Simulation summary

Compound; Space group; System; Method; Remark; Result
Na2Zn(OH)4(10-1); P2_1/c, monoclinic; NaO termination above H; r2SCAN; -; "outward relaxation of surface Na atoms relative to the slab center 0.09 Å; outward relaxation of surface O atoms relative to the slab center -0.07 Å"
NiMn2O6; P-31m; (0001) surface, ending in half a plane of Ni over 3 O; r2SCAN; -; outward relaxation of surface Ni atoms relative to the slab center -0.51 Å
SrAuSn2(100); Cmcm, orthorhombic; SrAuSn2 termination above SrAuSn2; r2SCAN; -; "outward relaxation of surface Sr atoms relative to the slab center -0.21 Å; outward relaxation of surface Sn atoms relative to the slab center 0.20 Å; outward relaxation of surface Au atoms relative to the slab center -0.21 Å"
BaPtCd2(010); Cmcm, orthorhombic; Ba termination above 2 Cd; r2SCAN; -; outward relaxation of surface Ba atoms relative to the slab center -0.08 Å
Nb4RhPt3(20-1); C2/m, monoclinic; half a plane of Pt termination above Nb, Pt, Nb and Rh; r2SCAN; -; outward relaxation of surface Pt atoms relative to the slab center -0.17 Å
CaMg4Ag(100); Pmma, orthorhombic; half a plane of Mg termination above Mg and CaMgAg; r2SCAN; -; outward relaxation of surface Mg atoms relative to the slab center -0.12 Å
PuCl3(10-10); P6_3/m, hexagonal; Cl termination above Cl and Pu; r2SCAN; -; outward relaxation of surface Cl atoms relative to the slab center 0.02 Å
Ni4Ir3(101); I4/mmm, tetragonal; Ni termination above Ir, Ni, Ir, Ni and Ir; r2SCAN; -; outward relaxation of surface Ni atoms relative to the slab center -0.28 Å
ZrSi2O6(110); C2/c, monoclinic; O termination above ZrO; r2SCAN; -; outward relaxation of surface O atoms relative to the slab center 0.15 Å
SrFe2P2; I4/mmm; (101) surface, ending in half a plane of Sr over Fe; r2SCAN; -; outward relaxation of surface Sr atoms relative to the slab center -0.26 Å
NaNbS2; P63/mmc; (0001) surface, ending in half a plane of Na over S; r2SCAN; The ionisation energy lies outside the usual range, so it may be wrong; outward relaxation of surface Na atoms relative to the slab center -0.21 Å
ZnAlON; Pca21; (120) surface, ending in Zn0.5O0.5 (out of ZnAlON) over Zn0.5AlO0.5N (out of ZnAlON) and ZnAlON; r2SCAN; -; "outward relaxation of surface O atoms relative to the slab center 0.07 Å; outward relaxation of surface Zn atoms relative to the slab center -0.20 Å"